Calculated properties

According to DD-PBE0 on HSE06 geometries, the gallium–gold complex (GaSi–AuSi) in Si (charge +1, spin 1/2, about Cs symmetry, nucleus: Au with 3 Si at 2.42 to 2.44 Å and 1 Ga at 2.64 Å, part of the defect, 2.42 Å from the atom with the most spin) (remark: transition-metal guests' couplings missed their lab check) has an isotropic ¹⁹⁷Au hyperfine coupling a of -31.0 MHz and an axial ¹⁹⁷Au hyperfine coupling b (A∥ = a + 2b) of 14.9 MHz.